Simulation summary

r²SCAN gives MgZn5SSe5 (Pm) a lattice parameter along the a axis of 6.948 Å, a b-axis length of 4.001 Å and a c of 9.812 Å.
As measured, Pd (fcc, Fm-3m) has a mean surface energy of 2.1 J/m². LDA predicts that the (111) surface of Pd (Fm-3m) (8.9 Å film) (remark: doubtful: it includes the strain energy of another functional's geometry) has a specific surface energy of 1.9 J/m^2.